Simulation summary

Q: What does r²SCAN give for In$_6$GaSn (space group P$\bar{1}$)?
A: The average atomic basin volume of indium from Bader analysis is 25.8 Å3, the average atomic basin volume of gallium from Bader analysis is 22.8 Å3 and the average atomic basin volume of tin from Bader analysis is 29.5 Å3.

Task: estimate the HSE result for Mn$_5$Nb(PO$_4$)$_6$ (space group P1).
Answer: maximum absolute site-projected moment within Mn spheres 4.27 μ_B

Q: What does r²SCAN+rVV10 give for Cs$_2$MgSiS$_4$ (space group Fddd)?
A: The absolute value of eQV_zz/h at the sulfur nucleus is 17.6 MHz and the position of the highest-frequency peak in the sulfur NQR spectrum is 8.88 MHz.

Task: estimate the r²SCAN result for Li$_2$IrPtCd$_2$In$_2$ (space group P$\bar{4}$m2).
Answer: free-carrier plasma energy without interband screening 6.67 eV, lowest bare plasma energy over all polarisations 6.56 eV, lowest volume plasmon energy E$_p$ 11.77 eV, negative of the ratio of the real to the imaginary part of the permittivity at 633 nm 1.1, solar absorptance α$_s$ (opaque) 29 % and daylight transmittance of a 10 nm film 47 %